Computed values

| compound | space group | theory | result |
|---|---|---|---|
| V₆WMn₂ intermetallic | C2/m, #12 | r2SCAN | 450 nm reflectance 58 %; 550 nm reflectance 61 %; 633 nm reflectance 60 %; 650 nm reflectance 61 % |
| SrAu2Zn6 | P4/mmm | r2SCAN | formation energy from the elements -0.29 eV/atom |